Calculated properties

Q: What does HSE06 give for HfVSn2O8 (Immm)?
A: The density is 7.100 g cm⁻³, the average nearest-neighbour interatomic distance is 1.986 Å, the a-axis lattice constant is 6.266 Å, the lattice constant b is 6.654 Å, the unit-cell edge length c is 6.673 Å and the mean bond length at the V site for 6-fold coordination is 1.956 Å.

Task: estimate the mBEEF result for Ca4MgTe3S2 (Imm2).
Answer: heat of formation -1.8 eV atom⁻¹

Q: What does r2SCAN give for Se on the As site (Se_As) in AlB3P3As (Pm) (1 in 8)?
A: The a-axis lattice constant is 5.675 Å, the lattice constant b is 3.381 Å, the unit-cell edge length c is 5.977 Å, the average distance from the dopant site to its 4 nearest neighbors is 2.214 Å and the per-atom volume change ΔV/V_0 is 0.103 %.

Q: What does PBEsol give for the (110) surface plane of calcium metavanadate (C2/c) (14.0 Å film)?
A: The electron affinity is 3.9 eV.